SnC2O4 (stannous oxalate) [C2/c, #15] | r²SCAN+rVV10 | elastic constant (C11): 55.5 GPa | elastic constant (C12): 15.8 GPa | elastic constant (C13): 9.6 GPa | elastic constant (C22): 25.8 GPa | elastic constant (C23): 14.5 GPa | elastic constant (C33): 39.5 GPa
Ru5Si3 [Pbam] | r²SCAN | elastic constant (C44): 140 GPa | elastic constant (C55): 150 GPa | elastic constant (C66): 118 GPa
C10H16Cu3N10Zn [P-1, #2] | r²SCAN+rVV10 | elastic constant (C44): 8.2 GPa | elastic constant (C55): 6.1 GPa | elastic constant (C66): 12.5 GPa | elastic constant (C14): 2.5 GPa | elastic constant (C15): 0.8 GPa | elastic constant (C16): -0.7 GPa
MgZn4Ga2 [P-1, #2] | r²SCAN | elastic constant (C24): 17.2 GPa | elastic constant (C25): 2.6 GPa | elastic constant (C26): 0.0 GPa | elastic constant (C34): 12.2 GPa | elastic constant (C35): -0.5 GPa | elastic constant (C36): -1.2 GPa